Calculated properties

When the C$_\text{O}$-Li$_\text{i}$ associate in beta-Ga$_{2}$O$_{3}$ (space group #12) is calculated with HSE06 (remark: C_O–Li_i(+5) may not be converged; the host may rearrange around C_O–Li_i(+4); the host may rearrange around C_O–Li_i(+5)), the (5+/4+) transition level above the valence band is 1.76 eV and the (5+/4+) transition level below the conduction band is 2.42 eV.
When V$_\text{Bi}$ in Bi$_{3}$In$_{4}$S$_{10}$ (space group #2) (site multiplicity 2, Wyckoff letter i, coordinates 0.08, 0.25, 0.12) is calculated with HSE06 (remark: further charges may be stable), the (3+/+) transition level above the valence band is 0.35 eV, the (3+/+) transition level below the conduction band is 1.23 eV, the (+/-) transition level above the valence band is 0.65 eV and the (+/-) transition level below the conduction band is 0.93 eV.
When V on Ti's site in TiSn2O4 (space group P42/mbc) is calculated with HSE06, the (0/-) acceptor level above the valence band is 0.57 eV and the (0/-) acceptor level below the conduction band is 1.38 eV.
We ran HSE06 on P$_\text{Al}$ in ordered Ga$_{0.75}$Al$_{0.25}$P (space group #215) and found that its (2+/+) double donor level above the valence band is 1.31 eV, its (2+/+) double donor level below the conduction band is 0.98 eV, its (+/0) donor level above the valence band is 1.36 eV, its (+/0) donor level below the conduction band is 0.93 eV, its (0/-) acceptor level above the valence band is 2.23 eV and its (0/-) acceptor level below the conduction band is 0.06 eV.
We ran r²SCAN with HSE06 band edges on Na on Zn's site in RbNaZn2P2 (space group P-3m1) (remark: further charges may be stable) and found that its (0/-) acceptor level above the valence band is 0.68 eV and its (0/-) acceptor level below the conduction band is 0.93 eV.
When Cr$_\text{In}$ in ordered In$_{0.75}$Al$_{0.25}$As (space group #215) is calculated with r²SCAN+rVV10 with HSE06 band edges, the (+/0) donor level above the valence band is 0.31 eV, the (+/0) donor level below the conduction band is 0.73 eV, the (0/-) acceptor level above the valence band is 0.73 eV and the (0/-) acceptor level below the conduction band is 0.30 eV.
When V$_\text{Ba}$ in BaAl$_{2}$(P$_{2}$O$_{7}$)$_{2}$ (space group #2) is calculated with r²SCAN with HSE06 band edges, the (-/2-) double acceptor level above the valence band is 2.33 eV and the (-/2-) double acceptor level below the conduction band is 5.15 eV.
We ran HSE06 on Cr$_\text{i}$ in beta-Si$_{3}$N$_{4}$ (remark: further charges may be stable) and found that its (2+/+) double donor level above the valence band is 1.87 eV, its (2+/+) double donor level below the conduction band is 3.90 eV, its (+/-) transition level above the valence band is 5.21 eV, its (+/-) transition level below the conduction band is 0.56 eV, its (-/3-) transition level above the valence band is 5.31 eV and its (-/3-) transition level below the conduction band is 0.46 eV.
We ran r²SCAN with HSE06 band edges on V$_\text{Ga}$ in ZnGa$_{3}$ON$_{3}$ (space group #1) (Wyck. 1a, frac. coords. 0.5 0.0 0.51) (remark: further charges may be stable) and found that its (3+/+) transition level above the valence band is 0.84 eV, its (3+/+) transition level below the conduction band is 1.77 eV, its (+/0) donor level above the valence band is 1.23 eV, its (+/0) donor level below the conduction band is 1.38 eV, its (0/-) acceptor level above the valence band is 1.43 eV and its (0/-) acceptor level below the conduction band is 1.18 eV.
We ran r²SCAN with HSE06 band edges on Se$_\text{S}$ in ZrP$_{2}$S$_{6}$ (space group #84) (Wyckoff position 4j (0.18, 0.84, 0)) and found that its (2+/0) transition level above the valence band is 0.15 eV and its (2+/0) transition level below the conduction band is 2.36 eV.
We ran HSE06 on N$_\text{O}$ in β-Y$_{2}$Si$_{2}$O$_{7}$ (space group #12) (2c site (0, 0, 0.5)) and found that its (+/0) donor level above the valence band is 1.35 eV, its (+/0) donor level below the conduction band is 5.25 eV, its (0/-) acceptor level above the valence band is 2.78 eV and its (0/-) acceptor level below the conduction band is 3.82 eV.
When interstitial H in BaMgAsF (space group P4/nmm) is calculated with r²SCAN with HSE06 band edges, the (+/-) transition level above the valence band is 1.25 eV and the (+/-) transition level below the conduction band is 0.95 eV.
We ran r²SCAN with HSE06 band edges on Li$_\text{Mg}$ in MgSeO$_{3}$ (space group #62) (remark: further charges may be stable) and found that its (0/-) acceptor level above the valence band is 1.02 eV and its (0/-) acceptor level below the conduction band is 4.60 eV.
We ran r²SCAN+rVV10 with HSE06 band edges on Se$_\text{S}$ in ordered BaSe$_{0.25}$S$_{0.75}$ (space group #65) (on the 4e position, fractional coordinates 0.25, 0.25, 0) and found that its (+/0) donor level above the valence band is 0.22 eV and its (+/0) donor level below the conduction band is 2.77 eV.
When Cu$_\text{Hg}$ in CuHg$_{2}$AlSe$_{4}$ (space group #82) (Wyckoff position 2b at (0, 0, 0.5)) is calculated with r²SCAN+rVV10 with HSE06 band edges, the (0/-) acceptor level above the valence band is 0.10 eV and the (0/-) acceptor level below the conduction band is 0.77 eV.
We ran HSE06 on Al$_\text{Zn}$ in ordered Mg$_{0.5}$Zn$_{0.5}$Se (space group #156) and found that its (+/0) donor level above the valence band is 2.74 eV and its (+/0) donor level below the conduction band is 0.04 eV.
We ran HSE06 on V$_\text{Zn}$ in ordered Mg$_{0.75}$Zn$_{0.25}$Te (space group #215) and found that its (-/2-) double acceptor level above the valence band is 0.99 eV and its (-/2-) double acceptor level below the conduction band is 1.83 eV.
We ran r²SCAN with HSE06 band edges on F$_\text{O}$ in Sr$_{3}$W$_{2}$O$_{9}$ (space group #15) (Wyck. 8f, x/a = 0.12, y/b = 0.48, z/c = 0.91) (remark: further charges may be stable) and found that its (+/0) donor level above the valence band is 3.57 eV and its (+/0) donor level below the conduction band is 0.73 eV.
When Te$_\text{As}$ in ZnAs (space group #61) is calculated with r²SCAN with HSE06 band edges (remark: further charges may be stable), the (+/-) transition level above the valence band is 0.80 eV and the (+/-) transition level below the conduction band is 0.10 eV.
We ran DD-RSH-CAM on Mg on Ga's site in Ba2MgGa2P4 (space group C2/m) and found that its (+/-) transition level above the valence band is 0.62 eV and its (+/-) transition level below the conduction band is 0.35 eV.
When Dy$_\text{Zn}$ in cubic Zn$_{2}$Ti$_{3}$O$_{8}$ is calculated with HSE06 (remark: further charges may be stable; 4f levels left out), the (+/0) donor level above the valence band is 4.16 eV and the (+/0) donor level below the conduction band is 0.26 eV.
We ran HSE06 on the C$_\text{S}$-Se$_\text{S}$ associate in 2H-MoS$_{2}$ (space group #194) (remark: C_S–Se_S(-1) has its parts in two layers; C_S–Se_S(-2) has its parts in two layers) and found that its (-/2-) double acceptor level above the valence band is 1.41 eV and its (-/2-) double acceptor level below the conduction band is 0.03 eV.
We ran r²SCAN with HSE06 band edges on Co$_\text{Li}$ in K$_{2}$LiAlP$_{2}$ (space group #72) (remark: further charges may be stable) and found that its (+/0) donor level above the valence band is 0.91 eV, its (+/0) donor level below the conduction band is 1.73 eV, its (0/-) acceptor level above the valence band is 2.56 eV and its (0/-) acceptor level below the conduction band is 0.08 eV.
When La on Hf's site in HfO2 (space group Pca21) is calculated with PBE0 (remark: the host may rearrange around La_Hf(+1); the host may rearrange around La_Hf(+2)), the (2+/+) double donor level above the valence band is 0.76 eV.
When O vacancy in yavapaiite-type BaGe(PO4)2 (space group C2/m) (site 4i at 0.32 0 0.88) is calculated with HSE06 (remark: further charges may be stable), the (2+/0) transition level above the valence band is 2.83 eV and the (2+/0) transition level below the conduction band is 3.71 eV.
We ran PBE0 on La$_\text{Zr}$ in m-ZrO$_{2}$ (remark: the host may rearrange around La_Zr(+1); the host may rearrange around La_Zr(+2)) and found that its (2+/+) double donor level above the valence band is 0.66 eV.
When Ge$_\text{Zr}$ in CaZrGeO$_{5}$ (space group #2) (Wyck. 1a, frac. coords. 0 0 0) is calculated with r²SCAN with HSE06 band edges (remark: further charges may be stable), the (+/0) donor level above the valence band is 1.29 eV and the (+/0) donor level below the conduction band is 4.38 eV.
When Te$_\text{i}$ in Ge(TeO$_{3}$)$_{2}$ (space group #14) is calculated with HSE06 (remark: further charges may be stable), the (0/2-) transition level above the valence band is 4.93 eV and the (0/2-) transition level below the conduction band is 0.45 eV.
We ran HSE06 on N$_\text{Ga}$ in GaAl$_{2}$N$_{3}$ (space group #8) (Wyck. 2a, frac. coords. 0 0 0) and found that its (2+/+) double donor level above the valence band is 1.04 eV, its (2+/+) double donor level below the conduction band is 3.64 eV, its (+/0) donor level above the valence band is 2.19 eV, its (+/0) donor level below the conduction band is 2.50 eV, its (0/-) acceptor level above the valence band is 2.87 eV and its (0/-) acceptor level below the conduction band is 1.81 eV.
When W$_\text{Nb}$ in langasite-type Ca$_{3}$Al$_{3}$NbSi$_{2}$O$_{14}$ is calculated with HSE06, the (+/0) donor level above the valence band is 3.89 eV, the (+/0) donor level below the conduction band is 1.70 eV, the (0/-) acceptor level above the valence band is 4.84 eV and the (0/-) acceptor level below the conduction band is 0.75 eV.
When N$_\text{O}$ in double perovskite Ba$_{2}$YSbO$_{6}$ (space group #225) is calculated with r²SCAN with HSE06 band edges, the (+/0) donor level above the valence band is 1.32 eV, the (+/0) donor level below the conduction band is 4.40 eV, the (0/-) acceptor level above the valence band is 2.24 eV and the (0/-) acceptor level below the conduction band is 3.49 eV.
When V$_\text{Al}$ in Ba$_{2}$CaAl$_{2}$P$_{4}$ (space group #12) is calculated with r²SCAN+rVV10 with HSE06 band edges, the (+/-) transition level above the valence band is 0.25 eV and the (+/-) transition level below the conduction band is 0.76 eV.